DFT results

Q: What does PET-MAD-S 1.6 (machine-learned potential) give for RhSc$_{5}$ in C2/m?
A: The frequency of the lowest Γ-point optical mode (negative values denote imaginary frequencies) is 98.89 cm⁻¹.

Task: estimate the DFT-PBEsol result for Au$_{2}$BaO$_{4}$ in I4$_{1}$/a (+2.4% [001] uniaxial strain).
Answer: frequency of the lowest Γ-point optical mode (negative values denote imaginary frequencies) 84.42 cm⁻¹, average high-frequency dielectric constant 6.473 and directionally averaged long-wavelength refractive index 2.544